Computed values

ordered GeSe₀.₇₅S₀.₂₅ (P1̄, no. 2), boron substituting for sulfur (B_S), an ordered alloy
functional: DD-RSH-CAM
remark: a charge may not be stable
E(3+/+) - E_VBM: 0.08 eV
E_CBM - E(3+/+): 1.33 eV

arsenic-doped CdTe (F-43m) with a dopant concentration of 4.5×10²⁰ atoms/cm³ (3.12% of the tellurium replaced), periodic array of neutral dopants, at the undoped r2SCAN+rVV10 lattice, no spin-orbit coupling
functional: DFT (r2SCAN)
remark: not checked against measurements
VBM energy of the doped crystal relative to the pristine VBM, after alignment at the host cores: 0.075 eV
spectral weight retained by the valence band edge: 95 %
atom-projected weight of As at the valence band edge EV: 5.3 %
ΔEC on doping (host-core aligned): 0.018 eV
spectral weight PKm(k) of the conduction band edge state: 100 %
CBM weight on As: 1.5 %

ordered ZnSe₀.₂₅S₀.₇₅ (P4̄3m), K substitutional on Zn, an ordered alloy
functional: r2SCAN with HSE06 band edges + a polaron self-interaction correction
remark: such peaks were too low in GaN; this method missed its lab check on levels
vertical emission energy for radiative electron capture by the 0 state: 1.83 eV

Ru (P6₃/mmc, no. 194), interstitial sulfur (Sᵢ) diffusion, at the highest saddle for diffusion within the (001) plane, S next to 7 Ru
functional: DFT (r2SCAN)
q_Bader(S): -0.42 e
V_Bader(S): 10.8 Å3

gaseous InFI2, name: fluorodiiodoindium
functional: G0W0@ωB97X-D3(BJ)//ωB97X-D3(BJ)
remark: not checked against measurements
binding energy of occupied level 2 counted down from the HOMO, degenerate levels counted once: 10.5 eV
binding energy of occupied level 3 counted down from the HOMO, degenerate levels counted once: 10.8 eV
binding energy of occupied level 4 counted down from the HOMO, degenerate levels counted once: 11.4 eV
binding energy of occupied level 5 counted down from the HOMO, degenerate levels counted once: 12.9 eV
binding energy of occupied level 6 counted down from the HOMO, degenerate levels counted once: 13.8 eV
binding energy of occupied level 7 counted down from the HOMO, degenerate levels counted once: 15.2 eV

amorphous In-Ga-Zn-O (In:Ga:Zn = 1:3:2), metal with a share of the trapped electrons at an O vacancy (charge 0)
functional: HSE06 ΔSCF on r2SCAN geometries
remark: not checked against measurements; a learned potential made the glass; some sites include a lasting rearrangement of the glass
Ga 2p ⟨ΔEb⟩ over 35 Ga sites (zero at the mean Ga binding energy of the film without defects): -0.34 eV
Ga 2p BE shift vs. the defect-free film's Ga mean (lowest of 35 Ga sites): -0.83 eV
Ga 2p core-level shift (CLS) from the mean Ga 2p BE of the defect-free film, maximum across the 35 sites that are Ga: 0.28 eV
1σ of the Ga 2p CLS (N = 35 sites with Ga as that atom): 0.27 eV
avg. ΔBE(Ga 2p) (32 sites bonded to 3 O, vs. mean Ga BE of the defect-free film): -0.35 eV
avg. ΔBE(Ga 2p) (3 sites bonded to 4 O, vs. mean Ga BE of the defect-free film): -0.23 eV

ordinary Si–O bond near the interface between the SiO₂ film and the Ge(001) surface, 1.8 Å into the amorphous SiO2 from interface 1, total charge 0, reaction: Si-O + H2 → Si-H + H-O
functional: r2SCAN+rVV10
remark: one path at one site in one model; may include a change elsewhere in the stack; not checked against measurements
forward reaction barrier: 2.42 eV
ETS − EFS: 1.19 eV
reaction energy: 1.23 eV

amorphous HfO2 on amorphous InGaZn4O7, O atom (bonded to 1 H at 0.98 Å, 1 Ga at 1.99 Å and 1 In at 2.18 Å; bonded to the added H; 5.4 Å into the amorphous InGaZn4O7 from the interface) at Si on Zn's site with added H (charge +3; 3.7 Å into the amorphous InGaZn4O7 from the interface) in a stack
functional: HSE06 ΔSCF
remark: atoms' shifts narrowly missed their lab check; one small model of the interface; includes a wider rearrangement of the stack
O 1s BE shift vs. the same atom without the defect: 2.58 eV